First-principles data

| formula | space group | system | method | remark | result |
|---|---|---|---|---|---|
| dissociation of adsorbed SiH3CH3 into adsorbed CH3 and SiH3 on the Si-terminated TaSi2(10-12) surface precovered with 11.8 silicon atoms per nm² | - | A = 1.53 nm² | RPBE//rev-vdW-DF2 | the clean surface's value is doubtful | transition-state destabilization relative to the clean surface, both energies referenced to the gas (positive = less stable) 0.65 eV |
| TS2 of Si-N scission by H3PO4(aq) (silicon nitride modeled as the cluster Si(NH2)2(OH)-NHSiH3) | - | no further explicit waters, etchant at 1 mol/L, associative path; at this point: H transfer | B3LYP-D4/C-PCM | the vibrations don't confirm a saddle | length of the Si–N bond to the leaving group 1.734 Å; unsigned wavenumber of the imaginary mode 19 cm⁻¹ |
| polar Pca2_1 Hf0.5Zr0.5O2(001) slab between the (110) faces of two molybdenum electrodes shorted together | - | 8 cation planes thick, ordered alloy, bcc Mo strained to fit the film, abrupt single-domain model, polarization relative to cubic fluorite, Ru replacing the metal in the top electrode's first plane, P pointing away from the top interface | r²SCAN+rVV10 | not checked against measurements | out-of-plane E-field in the film (negative if depolarizing) -2.2 MV/cm |
| Si(110) surface with all other sites capped by H | - | band of the Ge-H stretch of GeH bonded to Ge and two Si (one mode per cell) at the reacting site after the step PH3(g) → PH2* + H* (at two bonded surface atoms (bare Ge and bare Ge)), simulation cell of 1.3 nm² | r²SCAN+rVV10 | not checked against measurements; the product may have lower forms | IR intensity per cell from the dynamic dipole normal to the surface 11 km/mol |
| Ga atom inserted into amorphous Ta40W35Si25 | - | inserted into the largest voids, then relaxed, average over sites | r2SCAN meta-GGA | this method missed its lab check; a learned potential made the glass; other atoms move most in some hops; some hops don't start from their lowest state; the glass settled further at some sites; single hops understate the barrier to diffusion | minimum single-hop barrier 1.22 eV |
| otherwise clean Si(001)-2×1 | - | reaction F* + H* → HF(g) (recombinative desorption) at facing atoms of two dimer rows (Ge-F and Ge-H), 2.36 nm² cell | HSE06-D3(BJ)//r²SCAN+rVV10 | not checked against measurements; a state with two lone dangling bonds may have a lower, spin-polarized form | ΔE_rxn (separated products) 1.23 eV; energy of reaction to the adsorbed products (desorption not included) 0.91 eV; desorption energy of the gaseous product 0.32 eV |
| α-GaN | - | S_N-Mn_Ga pair, ground-state configuration in each charge state | DD-r²SCAN | the pair may not be bound; not checked against measurements | lowest principal elastic dipole moment at charge +2 and EF = Ev (positive sign: defect expands the lattice) 7.1 eV; intermediate principal value of the force dipole tensor (elastic dipole, positive for dilation of the crystal) in the +2 charge state, EF at the valence band top 16.4 eV; P_max(q = +2, EF = E_VBM), largest eigenvalue of the elastic dipole tensor (positive = expansion) 23.5 eV |
| (101)-oriented alpha-cristobalite SiO2 with 4.9 Q3 Si-OH surface sites per nm² | - | gain peak (mostly the C-O stretch of CO bonded to Ru; the lower in wavenumber of 2 such) in the infrared difference spectrum (after less before, reacting groups only, field normal to the surface, 20 cm-1 line width) of the step O-Ru(C5H5)(CO)2* + H2O → O-Ru(OH)(CO)2* + CpH (earlier: RuCpEt(CO)2 binds at O-H and loses Et as C2H6), simulation cell of 1.6 nm² | r²SCAN+rVV10 | not checked against measurements; the product may have lower forms | IR intensity increase ΔI per cell, as one line of the same peak height 110 km/mol |
| non-crystalline In–Ga–Zn oxide with [In]:[Ga]:[Zn] = 1:2:1 | - | O atom (bonded to 1 In, 2 Ga and 1 Zn; 2.75 Å from the defect) at an O vacancy (charge 0; the missing O was bonded to 1 In and 2 Ga; nearest metals Ga at 1.4 Å, Ga at 1.5 Å, In at 3.3 Å, In at 3.4 Å and Ga at 3.5 Å) | r2SCAN meta-GGA | not checked against measurements; a learned potential made the glass; includes a lasting rearrangement of the glass; with the core hole its sign may differ | initial-state O 1s core-level binding energy shift relative to the O average in the defect-free film 0.29 eV; ΔEB(O 1s, initial state) with respect to the same site in the defect-free cell 0.15 eV |
| reaction SiH4* → SiH3* + H* on Si-terminated tetragonal MoSi2(112) precovered with 4.0 PF3 per nm² | - | A = 1.24 nm² | rev-vdW-DF2 | this method missed its lab check on clean surfaces' barriers; the surface itself rearranges; the layer rearranges into a lower form than its reference; an adsorbed state may be short-lived; the layer has a lower arrangement that the search missed; counts from the reactant's rearranged layer; the top may be too high, as its layer is in a higher form than the reactant's; the search may have missed a lower arrangement of the layer | Ea from the adsorbed reactant 0.85 eV |
| non-crystalline In-Ga oxide of metal composition In:Ga = 2:1 | - | O atom (neighbours Ga at 2.01 Å (which has 5 O), In at 2.14 Å (5 O), In at 2.15 Å (6 O), In at 2.37 Å (6 O)), quenched sample no. 4, free of defects, convolved with a 1 eV broadening function, energies calibrated on the observed peak of ZnO | r²SCAN with a full core hole | not checked against measurements; a learned potential made the glass | O K-edge XANES peak height (absolute cross section, peak 1 of 3) 1.14 Mb; O K-edge XANES peak height (absolute cross section, 2nd of 3 peaks) 0.65 Mb; O K-edge XANES peak cross-section (peak 3 of 3) 0.79 Mb |
| Sc adatom on freestanding h-BN (monolayer) with a four-atom pore, made by removing one N and its three neighbours, with all 6 rim atoms replaced by O | - | as adsorbed, periodic sheet model with 68 atoms | r²SCAN+rVV10 | - | energy of the highest occupied state referenced to the atom-side vacuum level -2.51 eV; LUMO energy relative to the vacuum level on the atom's side -1.29 eV |
| diamond-cubic Ge | - | Ag_Ge, at the measured lattice, charge +1, atom: Ge with 1 Ag at 2.43 Å and 3 Ge at 2.44 Å, 2.4 Å from the defect | r²SCAN ΔSCF | such values missed their lab check; the ground state's spin is unsure; one k-point can split like atoms by about 0.3 eV | ΔBE(Ge 2p) vs. defect-free bulk -0.61 eV; Ge 2p initial-state CLS vs. defect-free bulk -0.56 eV; final-state term of the Ge 2p CLS (referenced to the defect-free bulk) -0.05 eV |
| dissociation of adsorbed Ru(CH3NC(CH3)NCH2) into adsorbed Ru and adsorbed CH3NC(CH3)NCH2 on Al/Ru-terminated RuAl(110) | - | - | r²SCAN+rVV10//rev-vdW-DF2 | this method puts whole depositions too far uphill; the slab's lower magnetic state isn't used | surface reaction energy ΔE, each adsorbate in its own cell 0.13 eV |
| zinc-blende ZnS | F-43m | Al on Zn's site next to Na on Zn's site, charge 0 | r2SCAN meta-GGA | such values missed their lab check, which had only other elements | S 2p binding energy shift relative to defect-free bulk in the initial-state approximation (single atom 1.4 Å from the defect centre) -0.29 eV; ΔEB(S 2p) relative to the perfect crystal (initial state, mean of 2 atoms 3.0 Å from the defect centre) 0.37 eV; ΔEB(S 2p) relative to the perfect crystal (initial state, mean of 2 atoms 3.2 Å from the defect centre) -0.78 eV; S 2p binding energy shift relative to defect-free bulk in the initial-state approximation (single atom 4.0 Å from the defect centre) 0.38 eV; S 2p binding energy shift relative to defect-free bulk in the initial-state approximation (single atom 4.3 Å from the defect centre) -0.86 eV; ΔEB(Zn 2p) relative to the perfect crystal (initial state, mean of 2 atoms 5.0 Å from the defect centre) 0.19 eV |
| gas-phase ion-pair formation e⁻ + CuCl(PMe3) → Cu(PMe3)⁺ + Cl⁻ + e⁻ | - | - | CCSD(T)//ωB97X-D3(BJ) | not checked against measurements | reaction threshold energy from thermochemistry at 0 K 6.85 eV |
| reaction Zr(CH3O)(MeCp)* → Zr(CH3O)* + (MeCp)* on Si-terminated ZrSi2(021) (axes c < a < b) | - | - | optB88-vdW//rev-vdW-DF2 | the same calculation in rev-vdW-DF2 missed its lab check; close to its periodic image, so may depend on the cell's size; the barrier may be too low, as DFT didn't follow the whole path; a much lower path may exist | Ea from the adsorbed reactant 1.89 eV |
| neutral Si–Ge bond hydrolysis in Si(GeH3)(OH)2–GeH3 (SiGe cluster model) in water | - | model with 2 extra explicit waters, reacting associatively in pure water | ωB97M-V/C-PCM//B3LYP-D4 | this method missed its lab check; the change with temperature is unreliable; ωB97M-V's barriers for Ge and SiGe are far above those from measured etch rates | log10 of the pseudo-first-order Eyring rate constant per bond in s⁻¹ at 80 °C in pure water -0.9; log10 of the pseudo-first-order Eyring rate constant per bond in s⁻¹ at 160 °C in pure water 0.2 |
| fluorine substituting for oxygen in amorphous indium gallium zinc oxide (In:Ga:Zn = 3:1:2) | - | O site, d(O–In) = 2.10, 2.18, 2.21, 2.27 Å in the pristine structure | DD-PBE0 | a learned potential made the glass; not checked against measurements; one site in one model | Fermi level, counted upwards from the conduction band minimum, at which the ion takes two electrons and parts into a neutral O vacancy and a distant ion (charge +1) 0.47 eV |
| Sn-doped AlN (P63mc, 1.39% of Al sites substituted, 6.7×10²⁰ cm⁻³) | - | non-SOC calculation, ordered array of neutral impurities, host at its undoped r2SCAN lattice constants | TASK on r²SCAN geometries | not checked against measurements | change in VBM energy due to doping, with the host atom cores as reference -0.003 eV; retained spectral weight at the valence band maximum (VBM) 94 %; projection of the VBM state onto Sn 0.8 %; VBM exchange splitting ΔEex (minority − majority) 0.028 eV |
| wurtzite AlN | P63mc | Hf on Al's site next to Y on Al's site, charge 0, spin 1/2, about C1 symmetry, nucleus: Al with 4 N at 1.86 to 1.90 Å, 3.14 Å from the atom with the most spin | PBEsol on HSE06 geometries | - | ²⁷Al quadrupolar coupling constant -3.59 MHz; Voronoi spin population of the atom 0.006 electrons |
| MoPt2-type WPt2 | - | (010)-oriented single crystal, current direction [100], completely diffuse boundary scattering at the surfaces | r²SCAN + a Boltzmann size-effect model | not checked against measurements; its bulk resistivity comes from a calculation that missed its lab check | square-wire resistivity at 295 K and 5 nm linewidth 15.4 μΩ·cm; square-wire resistivity at 295 K and 10 nm linewidth 12.1 μΩ·cm; square-wire resistivity at 295 K and 20 nm linewidth 10.5 μΩ·cm |
| non-crystalline In-Ga oxide of metal composition In:Ga = 1:1 | - | In atom (with a share of the trapped electrons; neighbours O at 2.17, 2.18, 2.19 and 2.30 Å; nearest metal In at 2.87 Å; 2.07 Å from the defect) at an O vacancy holding one H (charge -1; as H on metal; the missing O was bonded to 4 In; nearest metals In at 2.0 Å, In at 2.1 Å, In at 2.3 Å, In at 2.4 Å and In at 3.8 Å) | r2SCAN meta-GGA | a learned potential made the glass; it may ionize in a larger cell; metals trap two of the electrons, and in HSE06 such forms are almost never as stable as charge +1 | excess s-electron population in the atomic sphere over that of the same atom in the absence of the defect 0.12 |
| O vacancy with added H and OH near the interface of nitrided SiO2 on the polar faces of 4H-SiC | - | d = 0.9 Å into nitrided a-SiO2, interface 1 (4H-SiC Si face, (0001)) | HSE06 hybrid DFT | one site in one model; shallow levels aren't counted; a lower structure may be missing | favored charge state with the Fermi energy at the 4H-SiC VBM 2 e; stable defect charge in the n-type limit (EF = E_CBM) of 4H-SiC 0.00 e |